scalar-relativistic Hartree-Fock predicts that an isolated system of one neutral sodium atom and one neutral lead atom (lowest electronic state found, head-on collision, vs. center-of-mass energy) (remark: not checked against measurements; lacks spin-orbit coupling, which matters here) has a minimum interatomic separation R_min in a collision at 1 eV of 2.191 Å, a minimum interatomic separation R_min in a collision at 3 eV of 1.970 Å, a minimum interatomic separation R_min in a collision at 10 eV of 1.641 Å, a minimum interatomic separation R_min in a collision at 30 eV of 1.338 Å and a minimum interatomic separation R_min in a collision at 100 eV of 1.047 Å. scalar-relativistic LDA gives an isolated system of one neutral chlorine atom and one neutral bromine atom (lowest electronic state found, head-on collision, vs. center-of-mass energy) (remark: not checked against measurements) a minimum interatomic separation R_min in a collision at 1 eV of 1.661 Å, a minimum interatomic separation R_min in a collision at 3 eV of 1.599 Å, a minimum interatomic separation R_min in a collision at 10 eV of 1.461 Å, a minimum interatomic separation R_min in a collision at 30 eV of 1.274 Å, a minimum interatomic separation R_min in a collision at 100 eV of 1.020 Å and a minimum interatomic separation R_min in a collision at 300 eV of 0.759 Å. scalar-relativistic PBE0 gives an isolated system of one neutral iridium atom and one neutral platinum atom (lowest electronic state found, head-on collision, vs. center-of-mass energy) (remark: not checked against measurements; lacks spin-orbit coupling, which matters here) a minimum interatomic separation R_min in a collision at 1 eV of 1.850 Å, a minimum interatomic separation R_min in a collision at 3 eV of 1.788 Å, a minimum interatomic separation R_min in a collision at 10 eV of 1.656 Å, a minimum interatomic separation R_min in a collision at 30 eV of 1.475 Å, a minimum interatomic separation R_min in a collision at 100 eV of 1.236 Å and a minimum interatomic separation R_min in a collision at 300 eV of 1.011 Å. scalar-relativistic r2SCAN predicts that an isolated pair of neutral Li and In atoms (lowest electronic state found, head-on collision, by centre-of-mass energy) (remark: not checked against measurements) has a minimum interatomic separation R_min in a collision at 1 eV of 1.887 Å, a minimum interatomic separation R_min in a collision at 3 eV of 1.637 Å, a minimum interatomic separation R_min in a collision at 10 eV of 1.308 Å, a minimum interatomic separation R_min in a collision at 30 eV of 1.022 Å, a minimum interatomic separation R_min in a collision at 100 eV of 0.749 Å and a minimum interatomic separation R_min in a collision at 300 eV of 0.519 Å. scalar-relativistic PBE0 gives an isolated system of one neutral boron atom and one neutral calcium atom (lowest electronic state found, head-on collision, vs. center-of-mass energy) (remark: not checked against measurements) a minimum interatomic separation R_min in a collision at 1000 eV of 0.302 Å and a minimum interatomic separation R_min in a collision at 3000 eV of 0.1757 Å. scalar-relativistic MP2 predicts that an isolated system of one neutral lithium atom and one neutral yttrium atom (lowest electronic state found, head-on collision, vs. center-of-mass energy) (remark: not checked against measurements; less sure, as one determinant describes the pair poorly) has a minimum interatomic separation R_min in a collision at 3 eV of 1.692 Å and a minimum interatomic separation R_min in a collision at 10 eV of 1.314 Å. scalar-relativistic ωB97M-V gives an isolated pair of neutral Kr atoms (lowest electronic state found, head-on collision, by centre-of-mass energy) (remark: the same calculation in r2SCAN missed its lab check on noble gases' repulsion below 80 eV) a minimum interatomic separation R_min in a collision at 1000 eV of 0.624 Å and a minimum interatomic separation R_min in a collision at 3000 eV of 0.439 Å. scalar-relativistic PBE0 predicts that an isolated system of one neutral silicon atom and one neutral krypton atom (lowest electronic state found, head-on collision, vs. center-of-mass energy) (remark: not checked against measurements) has a minimum interatomic separation R_min in a collision at 1000 eV of 0.508 Å and a minimum interatomic separation R_min in a collision at 3000 eV of 0.3316 Å. scalar-relativistic r2SCAN gives an isolated pair of neutral Zr and Ba atoms (lowest electronic state found, head-on collision, by centre-of-mass energy) (remark: not checked against measurements; r2SCAN's free Zr atom has a configuration that isn't the lowest in CCSD(T)) a minimum interatomic separation R_min in a collision at 1 eV of 2.188 Å, a minimum interatomic separation R_min in a collision at 3 eV of 2.048 Å, a minimum interatomic separation R_min in a collision at 10 eV of 1.818 Å, a minimum interatomic separation R_min in a collision at 30 eV of 1.564 Å and a minimum interatomic separation R_min in a collision at 100 eV of 1.260 Å. scalar-relativistic PBE0 predicts that an isolated system of one neutral chlorine atom and one neutral platinum atom (lowest electronic state found, head-on collision, vs. center-of-mass energy) (remark: not checked against measurements; lacks spin-orbit coupling, which matters here) has a minimum interatomic separation R_min in a collision at 1 eV of 1.681 Å, a minimum interatomic separation R_min in a collision at 3 eV of 1.621 Å, a minimum interatomic separation R_min in a collision at 10 eV of 1.487 Å, a minimum interatomic separation R_min in a collision at 30 eV of 1.301 Å and a minimum interatomic separation R_min in a collision at 100 eV of 1.058 Å. scalar-relativistic Hartree-Fock gives an isolated pair of neutral Se and Ta atoms (lowest electronic state found, head-on collision, by centre-of-mass energy) (remark: not checked against measurements; lacks spin-orbit coupling, which matters here) a minimum interatomic separation R_min in a collision at 1 eV of 1.876 Å, a minimum interatomic separation R_min in a collision at 3 eV of 1.808 Å, a minimum interatomic separation R_min in a collision at 10 eV of 1.652 Å, a minimum interatomic separation R_min in a collision at 30 eV of 1.439 Å, a minimum interatomic separation R_min in a collision at 100 eV of 1.158 Å and a minimum interatomic separation R_min in a collision at 300 eV of 0.908 Å. scalar-relativistic Hartree-Fock predicts that an isolated system of one neutral rubidium atom and one neutral platinum atom (lowest electronic state found, head-on collision, vs. center-of-mass energy) (remark: not checked against measurements) has a minimum interatomic separation R_min in a collision at 300 eV of 0.953 Å, a minimum interatomic separation R_min in a collision at 1000 eV of 0.708 Å and a minimum interatomic separation R_min in a collision at 3000 eV of 0.518 Å. scalar-relativistic r2SCAN predicts that an isolated pair of neutral V and Tc atoms (lowest electronic state found, head-on collision, by centre-of-mass energy) (remark: not checked against measurements; r2SCAN's free V atom has a configuration that isn't the lowest in CCSD(T); r2SCAN's free Tc atom has a configuration that isn't the lowest in CCSD(T)) has a minimum interatomic separation R_min in a collision at 1 eV of 1.467 Å, a minimum interatomic separation R_min in a collision at 3 eV of 1.426 Å, a minimum interatomic separation R_min in a collision at 10 eV of 1.330 Å, a minimum interatomic separation R_min in a collision at 30 eV of 1.189 Å and a minimum interatomic separation R_min in a collision at 100 eV of 0.988 Å. scalar-relativistic PBE0 gives an isolated system of one neutral nickel atom and one neutral tungsten atom (lowest electronic state found, head-on collision, vs. center-of-mass energy) (remark: not checked against measurements; lacks spin-orbit coupling, which matters here) a minimum interatomic separation R_min in a collision at 1 eV of 1.763 Å, a minimum interatomic separation R_min in a collision at 3 eV of 1.661 Å, a minimum interatomic separation R_min in a collision at 10 eV of 1.485 Å, a minimum interatomic separation R_min in a collision at 30 eV of 1.288 Å and a minimum interatomic separation R_min in a collision at 100 eV of 1.058 Å. scalar-relativistic MP2 predicts that an isolated system of one neutral nitrogen atom and one neutral rubidium atom (lowest electronic state found, head-on collision, vs. center-of-mass energy) (remark: not checked against measurements) has a minimum interatomic separation R_min in a collision at 1 eV of 1.879 Å, a minimum interatomic separation R_min in a collision at 3 eV of 1.585 Å, a minimum interatomic separation R_min in a collision at 10 eV of 1.294 Å, a minimum interatomic separation R_min in a collision at 30 eV of 1.071 Å, a minimum interatomic separation R_min in a collision at 100 eV of 0.839 Å and a minimum interatomic separation R_min in a collision at 300 eV of 0.621 Å. scalar-relativistic LDA gives an isolated pair of neutral S and Pd atoms (lowest electronic state found, head-on collision, by centre-of-mass energy) (remark: not checked against measurements) a minimum interatomic separation R_min in a collision at 1 eV of 1.591 Å, a minimum interatomic separation R_min in a collision at 3 eV of 1.536 Å, a minimum interatomic separation R_min in a collision at 10 eV of 1.409 Å, a minimum interatomic separation R_min in a collision at 30 eV of 1.229 Å, a minimum interatomic separation R_min in a collision at 100 eV of 0.998 Å and a minimum interatomic separation R_min in a collision at 300 eV of 0.786 Å. scalar-relativistic CCSD(T) predicts that an isolated system of one neutral strontium atom and one neutral barium atom (lowest electronic state found, head-on collision, vs. center-of-mass energy) (remark: not checked against measurements) has a minimum interatomic separation R_min in a collision at 3000 eV of 0.4999 Å. scalar-relativistic ωB97M-V gives an isolated system of one neutral tin atom and one neutral lead atom (lowest electronic state found, head-on collision, vs. center-of-mass energy) (remark: not checked against measurements) a minimum interatomic separation R_min in a collision at 300 eV of 1.039 Å, a minimum interatomic separation R_min in a collision at 1000 eV of 0.778 Å and a minimum interatomic separation R_min in a collision at 3000 eV of 0.571 Å. scalar-relativistic Hartree-Fock predicts that an isolated system of one neutral cobalt atom and one neutral tantalum atom (lowest electronic state found, head-on collision, vs. center-of-mass energy) (remark: not checked against measurements) has a minimum interatomic separation R_min in a collision at 300 eV of 0.844 Å, a minimum interatomic separation R_min in a collision at 1000 eV of 0.640 Å and a minimum interatomic separation R_min in a collision at 3000 eV of 0.4648 Å. scalar-relativistic PBE0 predicts that an isolated pair of neutral Na and Nb atoms (lowest electronic state found, head-on collision, by centre-of-mass energy) (remark: not checked against measurements) has a minimum interatomic separation R_min in a collision at 1 eV of 2.143 Å, a minimum interatomic separation R_min in a collision at 3 eV of 1.879 Å, a minimum interatomic separation R_min in a collision at 10 eV of 1.535 Å, a minimum interatomic separation R_min in a collision at 30 eV of 1.260 Å, a minimum interatomic separation R_min in a collision at 100 eV of 0.949 Å and a minimum interatomic separation R_min in a collision at 300 eV of 0.698 Å. scalar-relativistic MP2 gives an isolated pair of neutral As and Rh atoms (lowest electronic state found, head-on collision, by centre-of-mass energy) (remark: not checked against measurements) a minimum interatomic separation R_min in a collision at 30 eV of 1.329 Å, a minimum interatomic separation R_min in a collision at 100 eV of 1.101 Å, a minimum interatomic separation R_min in a collision at 300 eV of 0.871 Å, a minimum interatomic separation R_min in a collision at 1000 eV of 0.629 Å and a minimum interatomic separation R_min in a collision at 3000 eV of 0.4554 Å. scalar-relativistic LDA predicts that an isolated system of one neutral carbon atom and one neutral potassium atom (lowest electronic state found, head-on collision, vs. center-of-mass energy) (remark: not checked against measurements) has a minimum interatomic separation R_min in a collision at 1000 eV of 0.3166 Å and a minimum interatomic separation R_min in a collision at 3000 eV of 0.188 Å. scalar-relativistic Hartree-Fock gives an isolated pair of neutral Ar and Y atoms (lowest electronic state found, head-on collision, by centre-of-mass energy) (remark: not checked against measurements) a minimum interatomic separation R_min in a collision at 1 eV of 2.537 Å, a minimum interatomic separation R_min in a collision at 3 eV of 2.141 Å, a minimum interatomic separation R_min in a collision at 10 eV of 1.780 Å, a minimum interatomic separation R_min in a collision at 30 eV of 1.450 Å, a minimum interatomic separation R_min in a collision at 100 eV of 1.093 Å and a minimum interatomic separation R_min in a collision at 300 eV of 0.814 Å. scalar-relativistic ωB97M-V predicts that an isolated system of one neutral helium atom and one neutral rhenium atom (lowest electronic state found, head-on collision, vs. center-of-mass energy) (remark: not checked against measurements) has a minimum interatomic separation R_min in a collision at 300 eV of 0.4737 Å, a minimum interatomic separation R_min in a collision at 1000 eV of 0.2991 Å and a minimum interatomic separation R_min in a collision at 3000 eV of 0.1836 Å.